DFT results

crystal, symmetry, system, theory, remark, formation energy [eV]
GaAlPN, Pmm2, "neutral Ga-on-P antisite, 32-atom cell, from the pure elements", PBEsol, -, 2.31
HgZn₂SeTe₂, No. 156, "neutral missing Te atom (next to 3 Hg and 1 Zn), pure-element reservoirs, 24-atom supercell", PBEsol, -, 1.20
Cd₂Zn₃SeTe₄, No. 8, "neutral Zn antisite on the Cd site (next to 3 Se and 1 Te), pure-element reservoirs, 30-atom supercell", PET-OMat-S (machine-learned potential), -, 0.03
Al₃InN₄, No. 221, "neutral missing In atom, pure-element reservoirs, 32-atom supercell", SevenNet-0 (machine-learned potential), -, 2.62
TaMoS₄, No. 187, "neutral Ta antisite on the Mo site, pure-element reservoirs, 24-atom supercell", MACE-MPA-0 (machine-learned potential), doubtful: it includes the strain energy of another functional's geometry, -0.56
CuAlTe₂, No. 160, "neutral Cu interstitial, pure-element reservoirs, 28-atom supercell", SevenNet-0 (machine-learned potential), -, 0.72
BeZn₃S₃Se, No. 156, "neutral missing Zn atom (site 2 of 3), pure-element reservoirs, 32-atom supercell", PBEsol, -, 3.50
Zn₂SiO₄ phase II, -, "neutral Li interstitial, pure-element reservoirs, 28-atom supercell", r2SCAN, doubtful: it includes the strain energy of another functional's geometry, 1.16